DFT results

Sc4BiS2(001) (Cmcm), top layer Sc, then S, Sc and S
functional: DFT (r2SCAN)
work function φ: 3.10 eV

TcAl6(001) (Cmcm), top layer a half layer of Al, then Al
functional: DFT (r2SCAN)
work function φ: 3.97 eV

coldwellite (Pd3Ag2S), (111)-oriented surface, top layer Pd3S, then Ag
functional: DFT (r2SCAN)
work function φ: 4.41 eV

TaMnRuRh(100) (F-43m), top layer TaMn, then RuRh
functional: DFT (r2SCAN)
work function φ: 4.15 eV

Co3Pt5(001) (P4/mmm), top layer Pt, then Co, Pt and Co
functional: DFT (r2SCAN)
work function φ: 5.17 eV

Zr5NiSb3(11-20) (P63/mcm), top layer Zr, then 2 Sb
functional: DFT (r2SCAN)
work function φ: 4.04 eV

Nd4MgIr (F-43m), (100) surface, ending in half a plane of Mg over 2 Ir
functional: DFT (r2SCAN)
work function φ: 3.34 eV

LaAgSb2(100) (P4/nmm), top layer LaAgSb2, then LaAgSb2
functional: r2SCAN+rVV10
work function φ: 3.92 eV

LaNi2Ge2 (I4/mmm), (001) surface, ending in half a plane of La over Ge
functional: DFT (r2SCAN)
work function φ: 2.32 eV

NdRh2Si2 (I4/mmm), (101) surface, ending in Si over Rh
functional: DFT (r2SCAN)
work function φ: 4.83 eV

α-ZrSb2(110), top layer a half layer of Sb, then Sb
functional: DFT (r2SCAN)
work function φ: 4.55 eV

MnFe14Ga(001) (Cmmm), top layer 2 Fe, then 2 Fe and 4 Fe
functional: DFT (r2SCAN)
work function φ: 4.81 eV